Task: estimate the r2SCAN+D3(BJ) result for an isolated sheet of Sn<sub>2</sub>Ge<sub>2</sub>TeSe<sub>7</sub> (remark: doubtful: it includes the strain energy of another functional's geometry).
Answer: formation energy per atom -0.17 eV/atom